The Ti-O pair (Ti_Hf–Oᵢ) in monoclinic HfO₂ (charge +1, C1 symmetry, local vibrational mode: the only one, mainly a stretch of O-O) was studied in r2SCAN (remark: its lab check passed, but had no case like this), where its isotopic shift in harmonic frequency when the defect's ¹⁶O is replaced by ¹⁸O equals -24.4 1/cm and its harmonic ¹⁶O → ¹⁸O isotope shift for an O atom 1.39 Å from the defect O atom equals -27.9 1/cm.
Within r2SCAN, the vacancy-H pair (V_Al–Hᵢ) in wurtzite AlN (charge -1, C1 but nearly Cs symmetry, local vibrational mode: the highest of 3, mainly a stretch of N-H) is found to have a Δω_harm (H→D at the defect) of -883.1 1/cm, a H/D wavenumber ratio in the harmonic approximation on deuteration of the defect of 1.370 and a ν_harm(¹⁵N) − ν_harm(¹⁴N) for substitution of one N at a distance of 1.03 Å from the defect H of -7.0 1/cm.
The Al-Si pair (Al_Ga–Si_Ga) in wurtzite GaN (charge +1, Cs symmetry, local vibrational mode: the 9th highest of 9 found about its light atoms, in a phonon gap) was studied in r2SCAN (remark: its lab check passed, but had no case like this; further local modes may be missing), where its change in harmonic wavenumber when the defect's silicon-28 atom is replaced by silicon-30 equals -2.6 1/cm.
Within r2SCAN, Be on In's site next to O on P's site in zinc-blende InP in F-43m (charge 0, C3v symmetry, local vibrational mode: the 6th highest of 8, in a phonon gap) (remark: its lab check passed, but had no case like this) is found to have an isotopic shift in harmonic frequency when the defect's ¹⁶O is replaced by ¹⁸O of -0.5 1/cm.